Simulation summary

We ran r2SCAN+rVV10 on trigonal Li2AtBr [P3m1, trigonal] and found that its V/N is 29.7 Å3/atom.